Within SevenNet-0 (machine-learned potential), YLu3Sb2Se2 in Cm is found to have a shear modulus (Hill average) of 24.71 GPa, a Young's modulus (Hill average) of 66.93 GPa, a Poisson's ratio (Hill average) of 0.354, a longitudinal speed of sound in a polycrystal of 3.647 km/s, a transverse speed of sound in a polycrystal of 1.732 km/s and an elastic Debye temperature of 196.9 K.
Within r2SCAN meta-GGA, triclinic GePb2SiC3Sn in P1, no. 1 is found to have a calculated band gap of 0.20 eV.
tetragonal ordered Mg0.5Hg0.5Te in I-42d, no. 122 (at 3 GPa) was studied in DFT (PBEsol), where its volume equals 31.7 Å³/atom.
Within DFT-LDA, tetragonal Al3P2As in I-4m2, no. 119 is found to have a volume of 20.9 Å³/atom.